First-principles data

gas-phase dissociative electron attachment e⁻ + InH2Et → InHEt⁻ + H by r2SCAN-D4//ωB97X-D3(BJ) (remark: not checked against measurements) => 0 K thermochemical threshold energy 1.65 eV